Simulation summary

compound & space group & functional & calculated VBM–CBM gap [eV] \\
\hline
Ga2Al3As4Bi & R3m & r²SCAN & 0.00 \\
YSeF (yttrium fluoroselenide) & P-6m2 & HSE06 & 2.33 \\
InGa2NSb2 & Cm & HSE06 & 0.00 \\
Y2SnTe4 & C2/m & PBEsol & 0.32 \\